Simulation summary

Formula & Symmetry & Case & Functional & Remark & Result \\
\hline
rhombohedral InGa$_3$N$_2$As$_2$ & R3m & pressurized to 8 GPa & r²SCAN & - & single-crystal elastic constant C44 26.58 GPa; Poisson's ratio (Hill) 0.346; polycrystalline longitudinal elastic wave velocity v$_l$ 5.343 km s⁻¹; polycrystalline transverse sound velocity 2.590 km s⁻¹; Debye temperature derived from elastic moduli 339.8 K \\
orthorhombic ordered Ga$_{0.25}$Al$_{0.75}$N & Imm2 & - & r²SCAN & - & average volume per atom 10.1 Å^3/atom \\
tetragonal Mo$_{10}$CuNiAl$_4$ & I$\bar{4}$2m & - & SevenNet-0 (machine-learned potential) & - & single-crystal elastic constant C44 52.39 GPa; Poisson's ratio (Hill) 0.349; polycrystalline longitudinal elastic wave velocity v$_l$ 6.131 km s⁻¹; polycrystalline transverse sound velocity 2.950 km s⁻¹; Debye temperature derived from elastic moduli 399.5 K \\
NbGeSi2O8 & #6 & - & PBEsol & - & density of states within about 0.4 eV of the Fermi energy 0.108 states/eV per atom \\
TiRh4Zn2Ge & P4/mmm & -2% biaxial strain in the (001) plane & HSE06 & - & average volume per atom 13.4 Å^3/atom \\
trigonal TiNiCuAl & P$\bar{3}$m1 & - & PBEsol & - & incompressibility 156 GPa \\
tetragonal Ba$_2$ScAgO$_4$ & P4/mmm & - & PBEsol & - & single-crystal elastic constant C13 45.09 GPa; single-crystal elastic constant C33 202.4 GPa; single-crystal elastic constant C44 14.15 GPa; Poisson's ratio (Hill) 0.331; polycrystalline longitudinal elastic wave velocity v$_l$ 4.886 km s⁻¹; polycrystalline transverse sound velocity 2.457 km s⁻¹ \\
triclinic C$_{22}$H$_{15}$I$_2$O$_6$P & P1 & - & LDA & - & calculated E$_g$ (direct) 2.538 eV \\
trigonal La$_3$YSc$_2$O$_9$ & P3m1 & at the lattice parameters of La$_3$YLu$_2$O$_9$ & PBEsol & - & electron band mass 1.44 m_0 \\
orthorhombic Pt$_2$Ni$_3$TiAl$_6$ & Amm2 & uniaxially strained by +1.5% along [100] & LDA & doubtful: the average over energy may be far from the value at the Fermi level itself, and can even change the other way & density of states within about 0.4 eV of the Fermi energy 0.474 states/eV per atom \\
ordered SnSe$_{0.5}$Te$_{0.5}$ & - & 2D form, +1% equibiaxial in-plane strain & vdW-DF3-opt2 & - & E$_{vac}$ − E$_{VBM}$ 4.60 eV \\
Ti2Au2AlTl & P-4m2 & - & PBEsol & without LO-TO splitting & highest optical phonon frequency at Γ 291 cm⁻¹ \\